Calculated properties

According to r²SCAN on HSE06 geometries, the complex formed by interstitial sodium and gold on a lattice site in diamond cubic silicon in Fd-3m, cubic (charge -1, spin 1/2, about C1 symmetry, nucleus: Si with 4 Si at 2.35 to 2.36 Å, 5.89 Å from the atom with the most spin) (remark: the isotropic part lacks core polarization) has an isotropic ²⁹Si hyperfine coupling a of -23.0 MHz and an axial ²⁹Si hyperfine coupling b (A∥ = a + 2b) of -3.61 MHz.

At the PBEsol on HSE06 geometries level, the complex formed by a magnesium dopant on a silicon site and a boron dopant on a silicon site in 4H-silicon carbide in P6_3mc, hexagonal (4H polytype, charge +1, spin 1, on the quasi-cubic site of Si and the quasi-cubic site of Si, about C1 symmetry, nucleus: Si with 4 C at 1.85 to 1.88 Å, 1.85 Å from the atom with the most spin) (remark: the isotropic part lacks core polarization) shows an isotropic ²⁹Si hyperfine coupling a of 8.98 MHz and an axial ²⁹Si hyperfine coupling b (A∥ = a + 2b) of 0.24 MHz.